r2SCAN meta-GGA predicts that K2WO2F4 (C2/m) has a formation energy of -2.75 eV/atom.
r2SCAN meta-GGA gives Hf<sub>2</sub>PtPd (P4/mmm) a formation energy of -0.83 eV/atom.